With LAK on r²SCAN geometries, we obtain for an In atom (neighbours O at 2.07, 2.15, 2.23, 2.24, 2.25 and 2.34 Å; nearest metal Ga at 3.09 Å; 4.01 Å from the defect) at an O vacancy (charge +1; the missing O was bonded to 2 In and 1 Zn; nearest metals In at 2.1 Å, In at 2.1 Å, Zn at 2.7 Å, Zn at 3.6 Å and Zn at 3.7 Å) in a-InGaZnO₄ (low density, 5.53 g/cc) (remark: not checked against measurements; a learned potential made the glass; it may ionize in a larger cell; the isotropic part lacks core polarization; this form is never the stable one in HSE06) an isotropic ¹¹⁵In hyperfine coupling of 58.0 MHz, a principal ¹¹⁵In hyperfine value (smallest in size) of 57.6 MHz, a principal ¹¹⁵In hyperfine value (middle in size) of 57.9 MHz and a principal ¹¹⁵In hyperfine value (largest in size) of 58.4 MHz.